Simulation summary

NH/Al3Ti(110) (Al-terminated) was studied in rev-vdW-DF2 (remark: this method missed its lab check), where its formation energy (reference species: NH3(g), H2(g)) equals -1.08 eV. Within DLPNO-CCSD(T)/CBS//B3LYP-D4 plus ωB97M-V/SMD solvation, the aqueous reaction CH3C(O)OOH + Si(OH)(GeH3)(SiH3)2 → CH3COOH + Si(OH)(GeH3)(SiH3)(OSiH3) (undissociated molecules at 1 mol/L in pure water, no explicit solvent) (remark: checked against only a few measurements) is found to have a reaction free energy at 25 °C of -527.9 kJ mol⁻¹.